Calculations on the gas-phase electron-impact dissociative ionization e + PHBr → PBr⁺ + H + 2e with PBE0-D3(BJ)//ωB97X-D3(BJ) (remark: not checked against measurements) yield a thermochemical threshold energy at 0 K of 12.02 eV.

Calculations on Cl⁻ formation from gaseous ZnHCl by electron-induced ion-pair dissociation, leaving ZnH⁺ with CCSD(T)//ωB97X-D3(BJ) (remark: not checked against measurements) yield a thermochemical threshold energy at 0 K of 8.99 eV.

Calculations on the gas-phase dissociative electron attachment e⁻ + GaH2(OiPr) → GaH(OiPr) + H⁻ with ωB97M-V//ωB97X-D3(BJ) (remark: not checked against measurements) yield a thermochemical threshold energy at 0 K of 2.60 eV.

With ωB97M-V//ωB97X-D3(BJ), we obtain for the gas-phase dissociative ionization e⁻ + SnCl3(NiPr2) → SnCl3 + NiPr2⁺ (rearranged) + 2 e⁻ (remark: not checked against measurements) a thermochemical threshold energy at 0 K of 7.64 eV.

With PBE0-D3(BJ)//ωB97X-D3(BJ), we obtain for the gas-phase ion-pair formation e⁻ + Ta(NtBu)F2 → Ta(NtBu)F⁺ + F⁻ + e⁻ (remark: not checked against measurements) a thermochemical threshold energy at 0 K of 10.32 eV.

With B2GP-PLYP-D3(BJ)//ωB97X-D3(BJ), we obtain for the gas-phase dissociative ionization e⁻ + Rh(dmae) → Rh + dmae⁺ (rearranged) + 2 e⁻ (dmae: 2-dimethylaminoethoxo) (remark: not checked against measurements; a ground state's spin is unsure; an atom's spin-orbit lowering may be too small) a thermochemical threshold energy at 0 K of 8.07 eV.

Calculations on the gas-phase dissociative electron attachment e⁻ + InH3(SMe2) → InH3⁻ + Me2S with ωB97M-V//ωB97X-D3(BJ) (remark: not checked against measurements) yield a thermochemical threshold energy at 0 K of 0.13 eV.

With ωB97M-V//ωB97X-D3(BJ), we obtain for the gas-phase dissociative ionization e⁻ + Mo(NtBu)Me2 → Mo(NtBu)Me⁺ + CH3 + 2 e⁻ (remark: not checked against measurements) a thermochemical threshold energy at 0 K of 9.04 eV.